DFT-PBEsol gives Si_Rh^0 (12-fold site) in cubic Ce4Rh12Si in Im-3m (supercell of 34 atoms) a DOS within ~0.4 eV of EF of 0.859 states/eV per atom. HSE12+SOC gives monoclinic Mg2BeHg9S6Te6 in Cm (remark: doubtful: the k-mesh, or the interpolation on it, may be too coarse) a calculated electronic band gap of 0.37 eV. DFT-r2SCAN gives tetragonal ZrCuSi2 (100) in P4/nmm (7.4 Å slab) a work function Φ of 4.37 eV. r²SCAN+SOC gives tetragonal Li2BaSiTe4 (100) in I-42m (15.0 Å slab) (remark: doubtful: it includes the strain energy of another functional's geometry) a surface energy of 0.32 J/m2. DFT-HSE06 gives Se_S (2-fold site) in monoclinic NaH2S2O4 in C2 (1 in every 8 substituted) a calculated largest gap near EF of 4.730 eV and a calculated HOMO-LUMO gap of 4.730 eV. DFT-PBEsol predicts that tetragonal Sc8InS4 (101) in I4/m (3.4 Å slab) has a surface energy of 1.30 J/m2. r²SCAN+rVV10 gives Co_Rh (10-fold site) in hexagonal YRh4Ga6 in P-6m2 (1 in every 12 substituted) (remark: doubtful: it includes the strain energy of another functional's geometry) a substitution energy of 1.28 eV. DFT-PBEsol predicts that Mo_Nb^0 in tetragonal Nb2WMo in P4/mmm (supercell size: 32 atoms, reference: pure elements) has an E_f of 0.02 eV. optB88-vdW gives Bi_Sn (site 2 of 2) in monoclinic CuSn2Sb3 in Cc (1 in every 12 substituted) a DOS within ~0.4 eV of EF of 0.244 states/eV per atom. r²SCAN+rVV10 gives orthorhombic Bi2SSe2 (001) in Pnma (17.3 Å slab) a conduction band minimum below the vacuum level of 4.33 eV. MACE-MPA-0 (machine-learned potential) predicts that Al_Ni^0 (site 2 of 3) in monoclinic Rh2Ni5Al7 in P2/m (supercell size: 28 atoms, reference: pure elements) has an E_f of 1.64 eV. optB88-vdW gives V_Te^0 (site 2 of 2) in rhombohedral Y8PtGe3Te4 in R-3m (supercell of 32 atoms) a DOS within ~0.4 eV of EF of 0.518 states/eV per atom. PBEsol+D3 gives orthorhombic Ca2AuGa (010) in Amm2 (8.2 Å slab) a DOS within ~0.2 eV of EF of 0.868 states/eV per atom. HSE12s predicts that an atomically thin sheet of monoclinic Ga6Te3SeS2 in Cm (2-layer stack) (remark: doubtful) has a conduction band minimum below the vacuum level of 3.34 eV. DFT-PBEsol gives a neutral N vacancy (site 4 of 6) in W2MoAl3N6 in P3m1 (48-atom cell) a DOS within ~0.4 eV of EF of 0.344 states/eV per atom and a highest spin magnetic moment among all atomic sites of 0.000 μB. DFT-PBEsol predicts that Ta_Nb^0 in orthorhombic TaNb2Mo2Si10 in Fmmm (supercell of 45 atoms) has a DOS within ~0.4 eV of EF of 0.279 states/eV per atom. DFT-PBEsol gives tetragonal Hf5CuZn4 in P4/mmm a DOS within ~0.4 eV of EF of 0.670 states/eV per atom. DFT-r2SCAN gives orthorhombic Ba6Mg2In (100) in Fmmm (12.1 Å slab) a surface energy of 0.38 J/m2. r²SCAN+SOC gives the (010) surface of Ga2AlNAs2 in Cm (3.7 Å film) a conduction band minimum below the vacuum level of 3.37 eV. DFT-r2SCAN predicts that Zn_Au in orthorhombic RbKAuSb in Amm2 (1 in every 8 substituted) has a lattice constant a of 6.818 Å, a b lattice parameter of 10.78 Å, a cell parameter along the c axis of 7.916 Å, an average distance from the dopant site to its 2 nearest neighbors of 2.557 Å and a per-atom volume change ΔV/V0 of 0.633 %. rSCAN predicts that a neutral N interstitial in TaNbN2 in P-3m1 (36-atom cell) has a DOS within ~0.4 eV of EF of 0.322 states/eV per atom. DD-r²SCANH predicts that a neutral H interstitial in Ba2Mn2As2O in C2/m (28-atom cell) has a calculated largest gap near EF of 0.952 eV, a calculated HOMO-LUMO gap of 0.952 eV, a net spin magnetisation per cell of 1 μB and a highest spin magnetic moment among all atomic sites of 3.938 μB. PET-OMAD-S (machine-learned potential) predicts that rhombohedral Hf6AlN in R-3 has a lowest q = 0 optical phonon frequency ν_opt (minus sign if imaginary) of 53.40 1/cm. DFT-PBEsol gives monoclinic RhNbO4 (010) in P2/c (17.1 Å slab) a surface energy of 1.58 J/m2.